DFT results

Ni migration along the Σ5 (310)[001] symmetric tilt grain boundary in fcc Rh; PBEsol (remark: the same calculation in r2SCAN missed its lab check); energy penalty for substitutional occupancy by Ni relative to its most stable state there 0.00 eV; energy of the Ni interstitial/interstitialcy relative to the lowest-energy Ni configuration there 0.43 eV